Simulation summary

tetragonal In<sub>5</sub>Pd<sub>2</sub>Zr [I4/mmm, No. 139] by rMS-RPBEl -> DOS near E<sub>F</sub> (about ±0.2 eV) 0.257 states/eV per atom
rhombohedral BiCo<sub>2</sub>MgO<sub>6</sub> [R3, No. 146] by DFT (PBEsol) -> DOS near E<sub>F</sub> (about ±0.2 eV) 0.405 states/eV per atom
tetragonal Al<sub>8</sub>Cu [I4/mmm, No. 139], biaxially strained by +2% in the (001) plane, cell otherwise fixed by r2SCAN+rVV10 -> DOS near E<sub>F</sub> (about ±0.2 eV) 0.316 states/eV per atom, mean in-plane stress σ<sub>∥</sub> (positive = tensile) 4.489 GPa
rhombohedral Ag<sub>2</sub>Co<sub>2</sub>Cu<sub>3</sub> [R3m, No. 160], at a pressure of 6 GPa by DFT (r2SCAN) -> DOS near E<sub>F</sub> (about ±0.2 eV) 0.441 states/eV per atom, near-E<sub>F</sub> spin polarization -39.04 %, max. atomic spin moment m<sub>s</sub> 1.958 Bohr magnetons
trigonal BMo<sub>2</sub> [P-31m, No. 162] by LAK -> DOS near E<sub>F</sub> (about ±0.2 eV) 0.488 states/eV per atom
cubic AlIrMgRh [F-43m, No. 216], (001) biaxial strain, ε = +3% by WC -> DOS near E<sub>F</sub> (about ±0.2 eV) 0.290 states/eV per atom, mean magnitude of the group velocity on the Fermi surface 8.575 10⁵ m/s
Sc6In2N [Fm-3m], +3% biaxial strain in the (111) plane by DFT (PBEsol) -> DOS near E<sub>F</sub> (about ±0.2 eV) 0.923 states/eV per atom, strain energy 19.24 meV atom⁻¹, mean in-plane stress σ<sub>∥</sub> (positive = tensile) 5.008 GPa
MgTi2Pt4Zn [R-3m] by DFT (r2SCAN) -> DOS near E<sub>F</sub> (about ±0.2 eV) 0.637 states/eV per atom